{"compound": "OH-terminated amorphous SiO2 (4.1 OH nm⁻²)", "system": "band of the Si-O stretch of O bonded to Hf and Si (mixed with the Si-O stretch of OH bonded to Si; antisymmetric Hf-O stretch of O bonded to Hf and Si; the lower in wavenumber of 2 such; one mode per cell) at the reacting site after the step O-H* + O-HfBr3* → (O)2HfBr2* + HBr (earlier: HfBr4 binds at O-H and loses Br as HBr), in-plane cell area of 1.5 nm²", "method": "r2SCAN+rVV10", "remark": "not checked against measurements; one small patch, and a learned potential made the glass; the product may have lower forms", "IIR per cell (E ⊥ surface) [km/mol]": 3.9}